wurtzite AlN in P63mc, Ga on Al's site next to interstitial N, in its lowest form at each charge / DD-r2SCAN (remark: not checked against measurements) / (3+/2+) defect level above the top of the valence band: 0.51 eV / pressure coefficient of ε(+3/+2) − E_V: -14 meV/GPa / pressure coefficient of the energy separation from the (+3/+2) level up to the CBM: 58 meV/GPa
rhombohedral AlLaO3 in R-3c, Fe_Al center, energetically preferred configuration in each charge state / DD-r2SCAN (remark: rough, as the host's stress is far from linear; not checked against measurements) / pressure coefficient of ε(0/-1) − E_V: 27 meV/GPa / pressure coefficient of the energy separation from the (0/-1) level up to the CBM: -35 meV/GPa
amorphous In-Ga-Zn oxide (In:Ga:Zn = 3:1:1), O atom (neighbours Ga at 1.90 Å (which has 5 O), In at 2.17 Å (6 O), In at 2.23 Å (4 O), In at 2.41 Å (5 O); 2.73 Å from the defect) at interstitial H (charge -1; as H on metal; nearest metals Zn at 1.7 Å, In at 1.8 Å, Zn at 2.8 Å, Ga at 3.1 Å and In at 3.2 Å) / r²SCAN (remark: not checked against measurements; a learned potential made the glass; usually not the lowest form at this charge; without the cell's charged background, about 0.2 eV higher per unit of positive charge; with the core hole its sign may differ) / initial-state oxygen 1s core-electron binding energy minus its mean value in the film without defects: -0.04 eV / initial-state O 1s core-level shift (CLS) from the same atom's binding energy in the pristine structure: -0.57 eV
excess Ru atom in non-crystalline As2Se3, ensemble mean over amorphous models, lowest-energy site in each / r2SCAN+rVV10 on r2SCAN geometries (remark: not checked against measurements; a learned potential made the glass; the guest binds to a flaw of the glass in some cells; inside a band) / (4+/2+) defect level above the top of the valence band: -0.28 eV
diamond-cubic Ge in Fd-3m, As on Ge's site next to Bi on Ge's site, net spin 0 μB at charge +2 and 1 μB at charge +1 / DD-r2SCAN (remark: one charge is never the lowest (negative U); the pair isn't bound at some charges; from an extrapolated curve; such barriers missed their lab check, and real ones can be far lower) / non-radiative electron-capture barrier by Marcus theory, starting from charge state +2: 0.19 eV / nonradiative hole capture barrier in the Marcus approximation, charge state +1 before capture: 0.13 eV
RhCl3* → RhCl2* + Cl* on Si-terminated RhSi(011) (MnP type, b < a < c) with 20.2 Rh nm⁻² preadsorbed, surface cell area 1.58 nm² / rev-vdW-DF2 (remark: this method missed its lab check on clean surfaces' barriers; an adsorbed state may be short-lived; it may split as it lands; the saddle is mainly another motion than the bond's breaking) / forward barrier E_a,fwd, referenced to the adsorbed reactant: 0.21 eV
Cr monomer at a close-packed step on Rh(100) / PBEsol (remark: the same calculation in r2SCAN+rVV10 missed its lab check on barriers; functionals disagree on its spin) / upper-terrace diffusion barrier (hopping): 0.848 eV / activation energy for adatom hopping along the foot of the step: 0.656 eV / interlayer hopping barrier E_a, upper step edge → lower terrace: 1.178 eV / ESB for a descending hop (descent transition state relative to terrace transition state): 0.552 eV / exchange barrier for interlayer transport down the step, measured from the upper-edge site: 0.531 eV / ESB for descent by exchange (descent transition state relative to terrace transition state): -0.095 eV
the aqueous cleavage of the Si-N bond of SiF2-NH in the ring SiF2NH(SiH2NH)3 (a cluster model of silicon nitride) by F⁻, 3 further explicit waters, etchant at 1 mol/L, associative path / r2SCAN-D4/SMD//B3LYP-D4 (remark: this method missed its lab check; ωB97M-V's Si-N barriers are far below those from measured etch rates) / ΔG‡ at 25 °C (maximum rise in G from the reactants or any prior on- or off-path minimum): 62.8 kJ mol⁻¹ / common logarithm of the transition-state theory (TST) rate per bond per second in 1 molar etchant at 25 °C: 1.8
Ti in P63/mmc, free-standing [2-1-10] nanowire (d = 0.47 nm), 3 atoms per unit cell / r²SCAN (remark: magnetic here, unlike the bulk, perhaps spuriously; another spin state competes) / maximum magnetic moment per atomic site: 0.98 μB / algebraically smallest magnetic moment on any atom (largest moment defined as positive): 0.95 μB / net total of the atom-resolved magnetic moments (3-atom cell): 2.89 μB
(2×1)-reconstructed Si(100) with one Br on every dimer atom after Br→F exchange of 0.8 per nm², 1.18 nm² surface cell / r2SCAN+rVV10 (remark: from a provisional projection) / mean ICOHP of the intact Si–Si back bonds before modification, for surface Si bonded to 1 F of the added atoms: -5.28 eV / back-bond strength as mean ICOHP after modification, intact Si–Si bonds of surface Si bonded to 1 added F: -5.45 eV
amorphous Ga-Zn mixed oxide with a molar Ga-to-Zn ratio of 2:1, O atom (bonded to 3 Ga; 3.20 Å from the defect) at an O vacancy holding one H (charge +1; as H on metal; the missing O was bonded to 2 Ga and 1 Zn; nearest metals Ga at 1.8 Å, Zn at 2.1 Å, Ga at 2.7 Å, Ga at 3.6 Å and Ga at 3.6 Å) / r²SCAN (remark: such values missed their lab check; a learned potential made the glass) / ¹⁷O NMR quadrupolar coupling parameter C_Q: 5.14 MHz / EFG asymmetry parameter η: 0.33
amorphous InGaZnO_x (In/Ga/Zn molar ratio 4/2/3), O atom (bonded to 4 In; to 3 In without the defect; 3.90 Å from the defect) at an O vacancy with one H 2.2 Å away (charge -1; as H on metal; the missing O was bonded to 2 In and 2 Ga; the metals nearest to the vacant site are In at 1.5 Å, Zn at 1.7 Å, In at 2.3 Å, Ga at 2.8 Å and Ga at 3.7 Å) / LAK on r2SCAN geometries (remark: such values missed their lab check; a learned potential made the glass; metals trap two of the electrons, and in HSE06 such forms are almost never as stable as charge +1; the sign means little, as η is near 1) / ¹⁷O NMR quadrupolar coupling parameter C_Q: -2.49 MHz
subsurface nitrogen occupying an interstitial position in Mo(111), least strongly bound atom of the N adlayer (9.7 nm⁻², 5 per cell), lowest-energy site at a depth of up to 2.15 Å, other adatoms remaining on the surface / BEEF-vdW on rescaled rev-vdW-DF2 geometries (remark: the same calculation in rev-vdW-DF2 missed its lab check on pure metals; the layer reconstructs the surface, and other reconstructions may be lower; metastable, as a structure with one of the layer's atoms under the surface lies lower) / energy relative to adsorbed N: 1.03 eV
hydroxylated monoclinic HfO2(-111), with 2.3 terminal OH and 2.3 bridging OH per nm², band of the skeletal bend at CH bonded to two C and Hf (mixed with the bend of CH bonded to two C and Hf; skeletal bend at Hf bonded to 10 C, Cl and O; the higher in wavenumber of 2 such; 4 modes per cell) at the reacting site after the step O-H* + HfCp2Cl2 → O-Hf(C5H5)2Cl* + HCl, 1.3 nm² cell / rev-vdW-DF2 (remark: such values missed their lab check in r2SCAN+rVV10; the product may have lower forms) / ω_harm (intensity-weighted mean): 833 cm⁻¹
TaB2 in P6/mmm, added Pd atom, having taken the site of one B, which it pushed off / r²SCAN / local magnetic moment on Pd: 0 μB / V_rel: 24.8 Å^3 / minimum Pd-B distance: 2.00 angstrom
amorphous In-Zn mixed oxide with a molar In-to-Zn ratio of 1:5, In atom (neighbours O at 2.14, 2.17, 2.23, 2.31 and 2.34 Å; H at 1.81 Å; nearest metal Zn at 2.75 Å; 1.81 Å from the defect) at interstitial H (charge -1; as H on metal; nearest metals In at 1.8 Å, Zn at 1.8 Å, Zn at 2.8 Å, Zn at 2.9 Å and Zn at 3.0 Å) / LAK on r2SCAN geometries (remark: such values missed their lab check, which had only other elements; a learned potential made the glass; usually not the lowest form at this charge) / nuclear quadrupole interaction constant C_Q(¹¹⁵In): 165 MHz / EFG asymmetry parameter η: 0.78